Simulation summary

Calculations on Cd1 La1 Y1 (Cmcm) with DFT-PBEsol (remark: doubtful) yield a ħω_p (directional average) of 2.759 eV and a ρ0λ averaged over transport directions of 22.27 10⁻¹⁶ Ω m².